First-principles data

ZnMe2 adsorbed on bare Mo(110), coverage 0.89 per nm², intact | r2SCAN+rVV10 (remark: at best metastable, as a reacted form is lower in r2SCAN+rVV10) | shortest Zn-Mo bond length between adsorbate and surface 2.59 angstrom | shortest C-Mo bond length between adsorbate and surface 2.69 angstrom | largest Zn-C bond length change upon adsorption 0.071 angstrom | largest C-H bond length change upon adsorption 0.011 angstrom